Calculated properties

Task: estimate the r²SCAN result for manganese-doped ZrO2, monoclinic P21/c polymorph, 3.12% cation-site substitution, 1.56% of O sites vacant as compensation (stress-free, one quasi-random Zr31MnO63 cell) (remark: not checked against measurements).
Answer: pseudocubic short-axis length 5.160 Å, intermediate pseudocubic lattice constant 5.212 Å and pseudocubic long-axis length 5.336 Å

Q: What does HSE06+D3(BJ)//r2SCAN+rVV10 give for Cu_6 on β-Si3N4(10-10) (4.5 NH2 nm⁻² and 4.5 NH nm⁻²) (lowest form found, unreacted with the surface) (remark: the same calculation in r2SCAN+rVV10 missed its lab check)?
A: The cluster binding energy per atom with respect to atoms in vacuum (> 0 if bound) is 2.24 eV and the ΔE of fission into supported clusters of size 4 and 2 is 1.11 eV.

Task: estimate the harmonic transition-state theory on RPBE//rev-vdW-DF2 result for the dissociation step *CH3CH → *CH3 + *CH on the (111) facet of Ir.
Answer: decadic logarithm of the forward rate coefficient in s⁻¹ at 200 °C 3.0, decadic logarithm of the forward rate coefficient in s⁻¹ at 300 °C 4.7, decadic logarithm of the forward rate coefficient in s⁻¹ at 400 °C 6.0 and log10 of the site-normalized backward rate constant in s⁻¹ at unit coverages, 300 °C -0.2

Q: What does LAK on r2SCAN geometries give for an O atom (neighbours Zn at 1.89 Å (which has 3 O), Ga at 1.89 Å (3 O), Zn at 2.08 Å (4 O), Zn at 2.10 Å (4 O); 2.57 Å from the defect) at an O vacancy (charge +1; the missing O was bonded to 1 Ga and 2 Zn; nearest metals Ga at 1.8 Å, Zn at 1.9 Å, Zn at 2.6 Å, Zn at 2.8 Å and Zn at 2.9 Å) in amorphous GaZnO_x (Ga/Zn = 1/5) (remark: a learned potential made the glass; this form is never the stable one in HSE06)?
A: The s-projected atomic spin population (PAW sphere) is 0.007 electrons and the p-orbital spin population in the atom's PAW sphere is 0.051 electrons.

Q: What does B3LYP-D4/C-PCM give for the second transition state in the aqueous cleavage of the Si-Si bond of Si(OSiH3)3-SiH3 (a cluster model of silicon under its native oxide) by OH⁻ (3 further explicit waters, etchant at 1 mol/L, associative path; at this point: Si-Si breaks)?
A: The length of the Si–Si bond to the leaving group is 2.987 Å and the unsigned wavenumber of the imaginary mode is 155 1/cm.

Task: estimate the r²SCAN result for Ga-doped polar orthorhombic Hf0.5Zr0.5O2 (Pca2₁) with Ga on 12.5% of cation sites and charge-compensating vacancies on 3.12% of O sites (stress-free, one quasi-random Hf14Zr14Ga4O62 cell, lowest unconstrained path found for polarization reversal in 32 formula units) (remark: not checked against measurements).
Answer: polarisation switching barrier 67.3 meV per formula unit

Q: What does r²SCAN give for Gd/F co-substituted polar orthorhombic ZrO2, Gd at 6.25% of the cation sublattice and F at 3.12% of the anion sublattice (stress-free, one quasi-random Zr30Gd2O62F2 cell, uniform polarization reversal through the tetragonal structure) (remark: not checked against measurements)?
A: The polarisation switching barrier is 36.6 meV per formula unit, the relative energy of the reversed state (initial state = 0, dopants not redistributed) is 6.0 meV per formula unit and the P_sp (half the switching charge along c) is 47.4 μC/cm².

Task: estimate the harmonic transition-state theory on optB88-vdW//rev-vdW-DF2 result for the reaction CHC* → C2* + H* on Si-terminated ZrSi2(021) (axes c < a < b) (remark: the same calculation in rev-vdW-DF2 missed its lab check on barriers).
Answer: decadic logarithm of the forward rate coefficient in s⁻¹ at 200 °C 1.1, decadic logarithm of the forward rate coefficient in s⁻¹ at 300 °C 3.2, decadic logarithm of the forward rate coefficient in s⁻¹ at 400 °C 4.7 and log10 of the site-normalized backward rate constant in s⁻¹ at unit coverages, 300 °C 1.6

Task: estimate the r2SCAN + transition-state theory result for V_O in amorphous In-Zn-O (In:Zn = 2:1 at. ratio) (168-atom sample no. 2) (remark: a learned potential made the glass; not checked against measurements; the highest saddle's energy is only estimated).
Answer: activation energy of the defect's diffusivity at charge +2, 100 to 400 °C 0.96 eV and log₁₀(D₀ / cm² s⁻¹) for charge state +2, 100–400 °C -1.7

Task: estimate the rev-vdW-DF2 result for the surface reaction Al(C2H5)2(ads) + CoCl2(ads) → Al(C2H5)2Cl(ads) + CoCl(ads) on Al/Co-terminated CoAl(110) (remark: this method puts whole depositions too far uphill; the program warned about an electronic state).
Answer: energy change of the surface reaction, each species adsorbed on its own -0.22 eV

Task: estimate the PBEsol on rescaled r2SCAN geometries result for the Ti-Ti pair (Ti on Ru's site) in Ru (space group P63/mmc) (96-site supercell, 3.76 Å apart, on lattice sites 3.79 Å apart, sharing 4 host neighbours) (remark: the same calculation in r2SCAN missed its lab check on indium's pairs in Cu and Ag).
Answer: binding energy (positive for attraction) -0.048 eV

Task: estimate the PW6B95-D3(BJ)//ωB97X-D3(BJ) result for gas-phase ligand exchange between RuCl4 and BH3 to form RuHCl3 and BH2Cl (remark: not checked against measurements; a ground state's spin is unsure).
Answer: ΔH_r(T = 298 K) -78.3 kJ/mol

Task: estimate the HSE06 ΔSCF on r2SCAN+rVV10 geometries result for a C atom (in a molecule with no bond to the surface; bonded to H and 2 C; one of 5 alike) of intact adsorbed aniline on (2×1)-reconstructed Si(100) surface with one Si–OH and one Si–H per dimer, all Si–OH on the same side of the row (coverage 0.85 per nm²).
Answer: C 1s core-level binding energy (CLBE, from the surface's pre-adsorption vacuum level, aligned to one measured peak) 289.26 eV

Q: What does CCSD(T)//ωB97X-D3(BJ) give for the gas-phase dissociative electron attachment e⁻ + nPrCHO → CH3CH2CHCHO + H⁻ (parent molecule: butanal) (remark: not checked against measurements)?
A: The reaction threshold energy from thermochemistry at 0 K is 3.13 eV.

Task: estimate the DD-RSH-CAM result for Al_{i} in zinc-blende ZnSe (remark: the guest may have taken a host atom's site; this charge state isn't settled).
Answer: shortest Al–Se bond length, q = +2 2.43 Å and shortest Al–Zn bond length, q = +1 2.41 Å

Q: What does PBE0-D3(BJ)//ωB97X-D3(BJ) give for the gas-phase dissociative ionization e⁻ + Fe(CO)2(NO)2 → Fe(CO)(NO)2⁺ + CO + 2 e⁻ (remark: not checked against measurements)?
A: The reaction threshold energy from thermochemistry at 0 K is 8.89 eV.

Q: What does HSE06 on r2SCAN geometries give for an O atom (bonded to 2 In, 1 Ga and 1 Zn; 3.72 Å from the defect) at interstitial H (charge -1; as H on metal; nearest metals Zn at 1.6 Å, Zn at 1.8 Å, Ga at 3.0 Å, Zn at 3.4 Å and Zn at 3.4 Å) in amorphous InGaZnO4 (cooled at 3 K/ps) (remark: such values missed their lab check; a learned potential made the glass; usually not the lowest form at this charge; includes a lasting rearrangement of the glass; the sign means little, as η is near 1)?
A: The C_Q (e²qQ/h) of ¹⁷O is 3.31 MHz.

Task: estimate the transition-state theory on r2SCAN+rVV10 result for the reaction Si2Cl6 → Si(SiCl3)Cl2* + Cl* at a full inhibitor layer of (dimethylamino)trimethylsilane (bound by SiMe3(NMe2) → SiC5H14N* + ½ H2; 2.0 per nm²) on W(110) (clean surface) (1.48 nm² cell, gas at 10 Pa) (remark: not checked against measurements; from a constrained structure, not a true saddle; other bonds change too; the inhibitors move aside, over an unknown barrier; the top may be a constrained point on the way into the layer; with estimated vibrations).
Answer: lg(r_net / s⁻¹) per site, competing pathways excluded, T = 250 °C -6.5, lg(r_net / s⁻¹) per site, competing pathways excluded, T = 400 °C -5.2 and lg(r_net / s⁻¹) per site, competing pathways excluded, T = 550 °C -4.4

Q: What does DD-RSH-CAM give for Mo_{i} in B3 AlP (remark: a lower state may be missing; this method missed its lab check on levels)?
A: The free-to-bound emission linewidth at room temperature (hole capture in charge state 0) is 0.27 eV.

Task: estimate the optB88-vdW//r2SCAN+rVV10 result for the reaction O-[C3H9Si]* + Hf(NMe2)4 → O-Hf(NMe2)3* + [C3H9Si]NMe2 (Hf(NMe2)4 = tetrakis(dimethylamido)hafnium) at a full inhibitor layer of (diethylamino)trimethylsilane (bound by SiMe3(NEt2) + H* → SiC3H9* + C4H11N; 2.5 per nm²), less one molecule per cell, on amorphous HfO2 with 6.7 OH per nm² (1.19 nm² cell) (remark: not checked against measurements; an unconfirmed saddle; one patch of a glass that a learned potential made; other bonds change too).
Answer: ΔE_TS (vs. separated reactants) 0.09 eV and E_TS − E_IS, with the adsorbed state as initial state (IS) 1.43 eV

Task: estimate the CCSD(T)//ωB97X-D3(BJ) result for the gas-phase dissociative ionization e⁻ + BMeI2 → BI2⁺ + CH3 + 2 e⁻ (remark: not checked against measurements).
Answer: reaction threshold energy from thermochemistry at 0 K 11.10 eV

Task: estimate the B2GP-PLYP-D3(BJ)//ωB97X-D3(BJ) result for gaseous Rh(PF3)3 (name: tris(trifluorophosphine)rhodium) (remark: not checked against measurements).
Answer: IP_vert 8.46 eV, adiabatic ionization energy 7.41 eV, EA (vertical) 2.62 eV, EA_adiab 3.50 eV and vertical detachment energy of the anion 4.57 eV

Q: What does DD-r2SCAN give for Rh_{Ga} in wurtzite GaN (space group P63mc) (net spin 0 μB at charge +2 and 1 μB at charge +1) (remark: such barriers missed their lab check, and real ones can be far lower)?
A: The Marcus barrier for electron capture in charge state +2 is 1.66 eV, the hole capture barrier E_b (classical, CCD, initial charge state q = +1) is 0.09 eV and the hole capture barrier from Marcus theory (initial charge state +1) is 0.07 eV.

Q: What does B2GP-PLYP-D3(BJ)//ωB97X-D3(BJ) give for gaseous CuCp(CO) (name: carbonyl(cyclopentadienyl)copper) (remark: not checked against measurements; the ion is at best metastable)?
A: The EA_adiab is -0.35 eV and the vertical detachment energy of the anion is 0.66 eV.

Q: What does LC-ωPBE-D3(BJ)/SMD//B3LYP-D4 give for Si-N hydrolysis in Si(OSiH3)(NH2)2-NHSiH3 (SiON cluster model, aqueous, H3PO4-assisted) (3 further explicit waters, etchant at 1 mol/L, associative path) (remark: this method missed its lab check; no saddle was found, so a constrained structure stands in for it)?
A: The Gibbs free energy of the first transition state (Si-O bond formation) relative to the separated reactants at 25 °C is 23.4 kJ/mol.

Q: What does HSE06 + Boltzmann transport with a constant relaxation time give for KGa (space group Pnma) (r2SCAN structure, axes b < c < a) (remark: the same calculation in r2SCAN missed its lab check on Hall coefficients for a constant mean free path; this method found a gap on its coarse mesh, which may be false; the mean Hall coefficient's sign depends on the scattering that is assumed; may not be converged; so anisotropic that a polycrystal's value can lie far from the mean; numerically unsure, as it hardly conducts in one direction)?
A: The ordinary Hall coefficient for B ∥ a and ω_cτ ≪ 1 at 295 K (R_H < 0 for electrons) is 22.1 ×10⁻¹⁰ m³/C, the low-field Hall coefficient R_0 for H ∥ b at T = 295 K is -35.5 ×10⁻¹⁰ m³/C, the R_H (ordinary, B → 0, B ∥ c, T = 295 K, negative if electron-like) is 22.6 ×10⁻¹⁰ m³/C and the ordinary Hall effect (OHE) coefficient averaged over orientations at 295 K (weak field, negative for electrons) is 3.08 ×10⁻¹⁰ m³/C.

Q: What does r²SCAN give for Cu at the Σ11 (113)[1-10] symmetric tilt grain boundary in fcc Rh (substituting for Rh, 8.35 solute atoms per nm²)?
A: The nearest-neighbour Cu–Rh spacing (minimum) is 2.48 Å, the closest Cu-Cu approach is 2.69 Å, the net atomic charge of the Cu solute from Bader analysis is 0.21 e and the increase in normal expansion over the pure, solute-free grain boundary is -0.11 Å.

Task: estimate the scalar-relativistic Hartree-Fock result for the F + Ca system (two neutral atoms in free space) (lowest electronic state found, head-on collision, by centre-of-mass energy) (remark: not checked against measurements).
Answer: minimum internuclear distance at a collision energy of 1000 eV 0.3725 Å and minimum internuclear distance at a collision energy of 3000 eV 0.228 Å

Q: What does r2SCAN+rVV10 give for the reaction Si-N + H2O → Si-OH + H-N of one molecule with one Si-N bond in SiBCN glass (H atomic fraction 8%, model stoichiometry Si28B24N54C8H10) (at one 1.71 Å bond picked as typical, with the attacked Si bonded to 3 N and 1 C, and the leaving N to 1 H and 2 Si at angles of 114° and 128° to the bond, at the transition state) (remark: the glass is a bond-switching model; the attacked bond doesn't fully break)?
A: The partial charge of the attacked silicon from Bader analysis is 3.01 e, the Bader effective charge of the departing N atom is -1.87 e, the AIM charge on the oxygen atom from the reactant molecule is -1.30 e and the Bader charge on the transferred H atom is 0.56 e.

Q: What does ωB97M-V//ωB97X-D3(BJ) give for dissociative ionization of gas-phase RuO2I2 by electron impact to give RuOI2⁺ + O + 2e⁻ (remark: not checked against measurements)?
A: The reaction threshold energy from thermochemistry at 0 K is 12.87 eV.

Task: estimate the PW6B95-D3(BJ)//ωB97X-D3(BJ) result for gas-phase ligand exchange between TiF4 and Al(CH3)2Cl to form TiClF3 and Al(CH3)2F (remark: not checked against measurements).
Answer: ΔH_r(T = 298 K) 2.1 kJ/mol

Task: estimate the LAK on r2SCAN geometries result for an O atom (bonded to 2 Ga and 1 Zn; 3.74 Å from the defect) at interstitial H (charge +1; as a hydroxyl; nearest metals Ga at 2.3 Å, Ga at 2.4 Å, Zn at 2.4 Å, Ga at 2.7 Å and Ga at 2.8 Å) in amorphous GaZnO_x (Ga/Zn = 5/1) (remark: such values missed their lab check; a learned potential made the glass).
Answer: C_Q (e²qQ/h) of ¹⁷O 4.83 MHz